Simulation summary

* Sr2LaIn2Sb4 (space group C2/m): r2SCAN+rVV10 enthalpy of formation -0.85 eV/atom
* Mg2Ni3Ga (space group P63/mmc): DFT (r2SCAN) unscreened free-carrier plasma energy ħω_p 4.85 eV, smallest principal Drude plasma energy ħω_p 3.54 eV, energy of the lowest plasmon mode 14.61 eV, −ε′/ε″ (633 nm) 0.63, total solar absorptance of an opaque surface 35 %, VLT (10 nm film) 33 %
* ordered Sc$_3$In$_{0.75}$Ga$_{0.25}$ (space group No. 123): DFT (r2SCAN) modulus of rigidity 43.7 GPa, elastic modulus 107 GPa, Poisson ratio 0.23, crystal density 4.37 g cm⁻³, K 66.1 GPa, universal elastic anisotropy (A$_U$) 0.15
* K2PbUS4 (space group P2/m): r2SCAN+rVV10 magnetization M 0.00 Bohr magnetons per atom
* CaAg$_2$Zn (space group No. 62): DFT (r2SCAN) electron occupation of the 4d subshell per silver atom 9.9, occupied Ag 4d band centre relative to E$_F$ -5.02 eV, electron occupation of the 3d subshell per zinc atom 10, occupied Zn 3d band centre relative to E$_F$ -7.57 eV
* Pd6BiSe (space group R-3m): DFT (r2SCAN) plasma frequency ω$_p$ 4.22 eV, root mean square (RMS) electron velocity on the Fermi surface 4.45 ×10⁵ m/s, λ × ρ$_0$ 13.1 ×10⁻¹⁶ Ω m², lowest Drude plasma frequency 3.92 eV, largest principal value of ω$_p$ 4.37 eV, figure of merit ρλ along the optimal transport axis 12.3 ×10⁻¹⁶ Ω m²
* YMg5 (space group P-62m): DFT (r2SCAN) mean atomic volume 24.5 A^3/atom
* TlLaZnSe$_3$ (space group No. 63): hybrid DFT (HSE06) calculated lowest direct bandgap 2.57 eV, bandgap calculated with spin–orbit coupling (SOC) 2.46 eV, calculated lowest direct bandgap including spin-orbit interaction 2.48 eV
* BaCoIn$_4$ (space group No. 51): DFT (r2SCAN) max. atomic-sphere spin moment m$_s$ 1.08 μ_B
* Y$_2$Ni$_3$CuSn$_4$ (space group No. 115): DFT (r2SCAN) average net Bader charge per Y atom 1.72 e, average net Bader charge per Ni atom -0.71 e, average net Bader charge per Cu atom -0.40 e, average net Bader charge per Sn atom -0.22 e
* Lu3RuO7 (space group Amm2): DFT (r2SCAN) m*$_{DOS}$ (electrons) 5.4 m0, N$_C$ (300 K) 3.1e+20 cm⁻³, energy offset of the next same-spin conduction band 0.00 eV, m$_h$* 12 m0, valence band DOS mass 16 m0, valence band effective density of states N$_v$ at room temperature 1.6e+21 cm⁻³
* HgMn$_3$Cl$_8$ (space group No. 166): r2SCAN+U+rVV10 CBM effective mass 0.53 m0
* RbHgSbSe$_3$ (space group No. 14): r2SCAN+rVV10 elastic stiffness C11 28.3 GPa, elastic stiffness C12 10.6 GPa, elastic stiffness C13 13.7 GPa, elastic stiffness C22 42.1 GPa, elastic stiffness C23 9.1 GPa, elastic stiffness C33 35.9 GPa
* Ba2Fe6O11 (space group Pnnm): r2SCAN+U elastic stiffness C11 169 GPa, elastic stiffness C12 68.0 GPa, elastic stiffness C13 80.7 GPa, elastic stiffness C22 131 GPa, elastic stiffness C23 62.8 GPa, elastic stiffness C33 185 GPa
* Ag$_2$GeTe$_3$ (space group No. 44): r2SCAN+rVV10 (remark: metallic, and in good metals electrons carry most of the heat) K/G 3.75, speed of longitudinal sound waves 3.24 km/s, S-wave velocity V$_S$ 1.44 km/s, average sound velocity 1.62 km/s, Debye characteristic temperature 154 K, amorphous limit of the lattice thermal conductivity 0.35 W m-1 K-1
* K$_3$PdF$_6$ (space group No. 14): DFT (r2SCAN) paramagnetic Curie–Weiss temperature -0.83 K
* Sr3Ag9Zn2 (space group Immm): DFT (r2SCAN) real part of the dielectric function at 633 nm -15, imaginary part of the dielectric function at 633 nm 11
* RbKGeS$_3$ (space group No. 12): r2SCAN+rVV10 nearest-neighbour bond length d(Ge–S) 2.15 Å, nearest-neighbour bond length d(K–S) 3.11 Å, nearest-neighbour bond length d(Rb–S) 3.34 Å
* C$_{21}$H$_{14}$O$_2$S (space group No. 4): r2SCAN+rVV10 electron effective mass along the b axis 6.6 m0
* Y$_6$BiSb$_2$As$_3$ (space group No. 12): r2SCAN+rVV10 Im ε$_{inter}$ at ħω = 3 eV 11, Im ε$_{inter}$ at ħω = 5 eV 9.8
* Ca$_2$Zn$_3$InAl$_4$ (space group No. 115): DFT (r2SCAN) mean atomic volume 20.2 A^3/atom
* Ti$_6$Ni$_7$Ga$_{16}$ (space group No. 225): DFT (r2SCAN) Fermi-level DOS projected onto Ti 3d orbitals (per eV per Ti atom) 0.80, Fermi-level DOS projected onto Ni 3d orbitals (per eV per Ni atom) 0.32, Fermi-level DOS projected onto Ga 4s orbitals (per eV per Ga atom) 0.019, Fermi-level DOS projected onto Ga 4p orbitals (per eV per Ga atom) 0.080
* KCu$_2$VBr$_8$ (space group No. 2): r2SCAN+rVV10 E(VB) − E(VB−1) in the spin channel of the valence-band maximum 0.12 eV
* LaYTe$_2$ (space group No. 160): r2SCAN+rVV10 R at λ = 450 nm 20 %, R at λ = 550 nm 15 %, R at λ = 633 nm 34 %, R at λ = 650 nm 39 %
* Li$_2$Ba$_3$Cd$_2$As$_4$ (space group No. 164): r2SCAN+rVV10 m*$_{DOS}$ (electrons) 0.36 m0, N$_C$ (300 K) 5.4e+18 cm⁻³, energy separation to the next conduction band 0.27 eV, m$_h$* 0.50 m0, valence band DOS mass 0.79 m0, valence band effective density of states N$_v$ at room temperature 1.8e+19 cm⁻³
* MnGa (space group No. 12): DFT (r2SCAN) electronic density of states at the Fermi level N(E$_F$) 0.37 per eV per atom
* Ni2Cu2Ga (space group C2/m): DFT (r2SCAN) hyperbolic spectral bandwidth Δ(ħω) 0.00 eV, mean imaginary part of the interband dielectric function from 800 to 2500 nm 21
* ZrCo$_2$Ge$_2$ (space group No. 139): DFT (r2SCAN) V$_{zz}$(Zr) -1.97 ×10²¹ V/m², (V$_{xx}$ − V$_{yy}$)/V$_{zz}$ at the Zr site 0.93, magnitude of e²qQ/h at the Zr site 8.37 MHz, frequency of the uppermost Zr NQR line 2.24 MHz, V$_{zz}$(Co) -1.65 ×10²¹ V/m², (V$_{xx}$ − V$_{yy}$)/V$_{zz}$ at the Co site 0.01
* K$_3$Mg$_2$PuCl$_9$ (space group No. 12): r2SCAN+rVV10 plutonium site moment 5.40 μ_B
* TbCr$_2$Si$_2$ (space group No. 139): DFT (r2SCAN) maximum ρλ over the transport axes 26.0 ×10⁻¹⁶ Ω m²
* Mg(SCN)$_2$·4H$_2$O (space group No. 14): r2SCAN+rVV10 electron occupation of the 2p subshell per oxygen atom 5.1, O 2p-band center vs. VBM (occupied states) -5.09 eV, electron occupation of the 3p subshell per sulfur atom 4.3, S 3p-band center vs. VBM (occupied states) -1.93 eV
* Li3NdBi2S6 (space group C2/m): hybrid DFT (HSE06) (remark: 4f levels left out) calculated band-gap energy 2.72 eV